Simulation summary

DFT (r2SCAN) gives Cu2 Sc1 Se3 (C2/m) an interband part of Im ε(ω) at a photon energy of 0.5 eV of 27, an interband part of Im ε(ω) at a photon energy of 0.75 eV of 11, an interband part of Im ε(ω) at a photon energy of 1 eV of 3.9, an interband part of Im ε(ω) at a photon energy of 1.25 eV of 2.4, an interband part of Im ε(ω) at a photon energy of 1.5 eV of 2.3 and an interband part of Im ε(ω) at a photon energy of 2 eV of 3.4.
r²SCAN+rVV10 shifted to the HSE06 gap gives MgGa2Se4 (I-4) a no(589 nm) of 2.60 and a n (E ∥ c, λ = 589 nm) of 2.62.